We ran HSE06-D3(BJ)//r²SCAN+rVV10 on the etch reaction GaF3(s) + 2 THF(g) → GaF3(THF)2(g) of bulk crystalline GaF3 (space group R-3c) (remark: only r2SCAN+rVV10 has a lab check's verdict) and found that its overall reaction energy per atom removed is 0.46 eV.
When the reaction La* + 3 Cl* + HCOOH(g) → La vacancy + LaCl2(HCOO)(g) + HCl(g) at a top La atom (originally bonded to 8 Cl) on LaCl3(10-10) (1.96 nm² cell) is calculated with RPBE//r²SCAN+rVV10 (remark: r2SCAN+rVV10 missed its lab check on which materials etch), the overall reaction energy per atom removed is 2.09 eV.
When the etch reaction AgCl(s) + C2H6(g) → Ag(C2H5)(g) + HCl(g) of bulk AgCl (space group Fm-3m) is calculated with ωB97M-V//r²SCAN+rVV10 (remark: only r2SCAN+rVV10 has a lab check's verdict), the overall reaction energy per atom removed is 4.10 eV.
When the reaction Co* + 2 Cl* + NH3(g) → CoCl2(NH3)(g) at the added Co atom (originally bonded to 4 Cl) on CoCl2(10-14) with a single extra CoCl2 formula unit (1.49 nm² cell) is calculated with RPBE//r²SCAN+rVV10 (remark: not checked against measurements; its electronic state is in doubt), the overall reaction energy per atom removed is -0.56 eV.
We ran r²SCAN+rVV10 on the reaction Sc* + 3 F* + H(Me2amd)(g) → Sc vacancy + ScF2(Me2amd)(g) + HF(g) (Me2amd = N,N'-dimethylacetamidinate) at a top Sc atom (originally bonded to 6 F) on ScF3(100) at its sixfold site (1.62 nm² cell) (remark: this method missed its lab check on which materials etch; includes a rearrangement of the surface; the vacancy's form may be peculiar to r2SCAN+rVV10) and found that its overall reaction energy per atom removed is 4.47 eV.
We ran rev-vdW-DF2//r²SCAN+rVV10 on the etch reaction CdF2(s) + 2 HCl(g) → CdCl2(g) + 2 HF(g) of bulk crystalline CdF2 (space group Fm-3m) (remark: only r2SCAN+rVV10 has a lab check's verdict) and found that its overall reaction energy per atom removed is 0.98 eV.
When the reaction Zr* + 4 F* + 2 iPrOH(g) → ZrF2(OiPr)2(g) + 2 HF(g) at the added Zr atom (originally bonded to 6 F) on β-ZrF4(100) plus one ZrF4 formula unit (1.54 nm² cell) is calculated with RPBE//r²SCAN+rVV10 (remark: r2SCAN+rVV10 missed its lab check on which materials etch), the overall reaction energy per atom removed is 0.74 eV.
We ran RPBE//r²SCAN+rVV10 on the etch reaction PdCl2(s) + 2 C2H6(g) → Pd(C2H5)2(g) + 2 HCl(g) of bulk crystalline PdCl2 (space group Pnnm) (remark: only r2SCAN+rVV10 has a lab check's verdict) and found that its overall reaction energy per atom removed is 2.95 eV.